compound & case & functional & remark & ¹³⁹La A-tensor principal component (smallest in magnitude) [MHz] & principal ¹³⁹La hyperfine coupling of second-largest magnitude [MHz] & principal ¹³⁹La hyperfine coupling of largest magnitude [MHz] \\
\hline
A-type lanthana & Si atom occupying a La lattice site complexed with a Zr atom occupying a La lattice site, charge +1, spin 1/2, about Cs symmetry, nucleus: La with 7 O at 2.37 to 2.72 Å, 5.76 Å from the atom with the most spin, mean of 2 alike & HSE06 & hardly checked against measurements for such a metal; this charge is never the stable one; the isotropic part lacks core polarization & 7.12 & 7.26 & 8.04 \\